Benchmark for Chevrel-phase PbMo6Se8

Band gap: expt.: 0 eV (Chevrel phase, a metal, no gap) | calculated: DFT-r2SCAN 0.00 eV; r2SCAN+rVV10 0.00 eV; DFT-HSE06 0.00 eV
Debye temperature: expt.: 294 K | calculated: DFT-r2SCAN 214 K